## Pd2Cu3Au3 (Immm)
DFT-HSE06 results
calculated bandgap: 0.0 eV

## C11H9NO4 (P-1)
DFT-HSE06 results
calculated bandgap: 3.0 eV